Computed values

With r²SCAN with semicore states, we obtain for an O atom (bonded to 2 In, 1 Ga and 1 Zn at 1.96 to 2.35 Å) in a-InGaZnO$_4$ obtained at a quenching rate of 3 K ps⁻¹ (defect-free, quenched sample 3) (remark: such values missed their lab check; a learned potential made the glass) a quadrupole coupling C_Q of ¹⁷O of 2.85 MHz.